Compound  Space group  Theory  Result
TlSrIO₆  P3̄1c  r2SCAN+SOC  valence-band spin splitting Δv 0.00 meV; valence-band spin-splitting coefficient α 0.00 eV Å; conduction-band spin splitting Δc 0.00 meV; conduction band spin splitting parameter αc 0.00 eV Å
LiNbTeO₆  R3  r2SCAN+SOC  valence-band spin splitting Δv 3 meV; conduction-band spin splitting Δc 1 meV
Ba₄CuInS₆  P2₁/c  r2SCAN+SOC  valence-band spin splitting Δv 0.00 meV; valence-band spin-splitting coefficient α 0.00 eV Å; conduction-band spin splitting Δc 0.00 meV; conduction band spin splitting parameter αc 0.00 eV Å
BiInO₃ (bismuth indate)  Pnma  r2SCAN+SOC  valence-band spin splitting Δv 0.00 meV; valence-band spin-splitting coefficient α 0.00 eV Å; conduction-band spin splitting Δc 0.00 meV; conduction band spin splitting parameter αc 0.00 eV Å
Cs₃SrSn₂Br₉  P3̄m1  r2SCAN+SOC  valence-band spin splitting Δv 0.00 meV; valence-band spin-splitting coefficient α 0.00 eV Å; conduction-band spin-orbit splitting ΔSO 0.42 eV; conduction-band spin splitting Δc 0.00 meV; conduction band spin splitting parameter αc 0.00 eV Å
Ga₂Te₃ (gallium(III) telluride)  C2/m  r2SCAN+SOC  valence-band spin splitting Δv 0.00 meV; valence-band spin-splitting coefficient α 0.00 eV Å; conduction-band spin splitting Δc 0.00 meV; conduction band spin splitting parameter αc 0.00 eV Å
AlSnF₅  Immm  r2SCAN+SOC  valence-band spin splitting Δv 0.00 meV; valence-band spin-splitting coefficient α 0.00 eV Å; conduction-band spin splitting Δc 0.00 meV; conduction band spin splitting parameter αc 0.00 eV Å
BaY₂Si₂O₇F₂  P1̄  r2SCAN+SOC  valence-band spin splitting Δv 0.00 meV; valence-band spin-splitting coefficient α 0.00 eV Å; conduction-band spin splitting Δc 0.00 meV; conduction band spin splitting parameter αc 0.00 eV Å
CdTe (cadmium telluride)  Pbca  r2SCAN+SOC  valence-band spin splitting Δv 0.00 meV; valence-band spin-splitting coefficient α 0.00 eV Å; conduction-band spin splitting Δc 0.00 meV; conduction band spin splitting parameter αc 0.00 eV Å
LiCaNb2O6F  I-4m2  r2SCAN+SOC  valence-band spin splitting Δv 0.00 meV; conduction-band spin splitting Δc 0.00 meV
KCuCdS₂  P2/c  r2SCAN+SOC  valence-band spin splitting Δv 0.00 meV; valence-band spin-splitting coefficient α 0.00 eV Å; conduction-band spin splitting Δc 0.00 meV; conduction band spin splitting parameter αc 0.00 eV Å
C₇H₉ClN₄O₄S  P1̄  r2SCAN+SOC  valence-band spin splitting Δv 0.00 meV; valence-band spin-splitting coefficient α 0.00 eV Å; conduction-band spin splitting Δc 0.00 meV; conduction band spin splitting parameter αc 0.00 eV Å
ordered Sr₀.₅Ca₀.₅ZnF₄  I4̄  r2SCAN+SOC  valence-band spin splitting Δv 0.00 meV; conduction-band spin splitting Δc 0.00 meV
Cs₂TlBi  P2₁/m  r2SCAN+SOC  valence-band spin splitting Δv 0.00 meV; valence-band spin-splitting coefficient α 0.00 eV Å; conduction-band spin splitting Δc 0.00 meV; conduction band spin splitting parameter αc 0.00 eV Å
Ra₂SrV₂O₈  R3m  r2SCAN+SOC  valence-band spin splitting Δv 9 meV; conduction-band spin splitting Δc 0.00 meV
CaAgP  Pnma  r2SCAN+SOC  valence-band spin splitting Δv 0.00 meV; valence-band spin-splitting coefficient α 0.00 eV Å; conduction-band spin splitting Δc 0.00 meV; conduction band spin splitting parameter αc 0.00 eV Å